B3LYP-D4/C-PCM with no outer waters run on neutral complex [Hg(C2O4)(H2O)3] in water, distorted square pyramidal, singlet, ligand bound by 2 carboxyl O; ligand, in any protonation state: oxalate finished: shortest Hg–O bond distance to the ligand's carboxyl O = 2.276 angstrom, longest bonded Hg–O(carboxy) distance = 2.282 angstrom, shortest Hg–O(water) distance = 2.354 angstrom, length of the longest mercury–water bond = 2.422 angstrom